DFT results

Compound & System & Method & Average Bader charge of Li [e] & Average Bader charge of Zr [e] & Average Bader charge of O [e] \\
\hline
antipolar Pbca-ZrO2 with 6.25% of the host cations replaced by lithium and 4.69% of the oxygen sites left vacant to compensate & relaxed lattice parameters and positions (zero stress), one Zr30Li2O61 SQS, no configurational averaging & r²SCAN+rVV10 & 0.91 & 2.68 & -1.35 \\